Computed values

We ran r2SCAN-L on Ru2Al3 [I4/mmm, tetragonal] (uniaxial ε_[100] = +2%, ε_⊥ = 0) and found that its density of states within about 0.2 eV of the Fermi level is 0.268 states/eV per atom, its energy relative to the unstrained cell is 5.222 meV/atom and its uniaxial stress, positive in tension is 6.094 GPa.